Q: What does DFT (r2SCAN) give for Ta2Ni7 (C2/m)?
A: The E_form is -0.3 eV atom⁻¹.

Task: estimate the hybrid DFT (HSE06) result for Ac3Al5O12 (Ia-3d).
Answer: atomic volume 12 Å3/atom

Q: What does r²SCAN+U give for Ba8PrCr7F40 (P1) (remark: 4f levels left out)?
A: The calculated band gap is 3.8 eV.

Task: estimate the DFT (r2SCAN) result for Sr3CuZn3 (Imm2).
Answer: D_calc 4.42 g/cm3, formation energy with respect to competing phases 12 meV/atom, crystal binding energy relative to isolated atoms 2.13 eV atom⁻¹ and D(EF) 0.75 per eV per atom

Task: estimate the DFT (r2SCAN) result for Cd4TeSe3(103) (I-42m).
Answer: E_surf 0.5 J/m2

Q: What does r²SCAN+rVV10 give for SrCa2P2 (P-3m1)?
A: The D_calc is 2.70 g/cm3, the formation energy with respect to competing phases is -40 meV/atom and the crystal binding energy relative to isolated atoms is 4.05 eV atom⁻¹.

Task: estimate the DFT-PBEsol result for Nb4AlC3 MAX phase(10-12).
Answer: WF 3.6 eV

Q: What does DFT (r2SCAN) give for a neutral S-site vacancy in Cu2CdSnTe2S2 (Fmm2) (at the S-rich extreme)?
A: The formation enthalpy is 1.8 eV.